DFT results

Within rVV10, Hf1 S2 Se1 Te3 Zr2 (space group P1, triclinic) (Cm ordered phase, 31% dissimilar pairs) is found to have a calculated energy gap of 0.00 eV.